Crystal & Space group & Case & Functional & Remark & Result \\
\hline
SrPdCu₄ & P6̄m2 & -1.5% biaxial strain in the (0001) plane & r2SCAN & - & out-of-plane strain ε_⊥ for the (0001) orientation 1.177 % \\
CdB₂GeO₆ & R3̄ & - & r2SCAN & - & conduction-band effective mass 0.48 m_0 \\
Mn₂AgSnS₄ & I4̄ & - & PBEsol & - & electronic density of states near the Fermi level (within about 0.2 eV) 0.555 states/eV per atom; largest on-site spin moment 3.737 Bohr magnetons \\
Si3C2Sn & P3m1 & - & BEEF-vdW & - & electronic density of states near the Fermi level (within about 0.4 eV) 0.113 states/eV per atom \\
CrVNbN3 & I4mm & on the lattice of CrTiNbN3 & HSE06 & doubtful & magnetic moment per atom 0.22 μB/atom \\
Pd₈Ni₃Pt & P1 & +1.6% uniaxial strain along [100], other dimensions held & HSE06 & - & magnetic moment per atom 0.53 μB/atom \\
MnRhNiAl & Pmmm & - & r2SCAN & - & incompressibility 179 GPa \\
Ir₂CoPdSi₂ & P3m1 & - & r²SCAN+rVV10 & - & magnetic moment per atom 0.17 μB/atom \\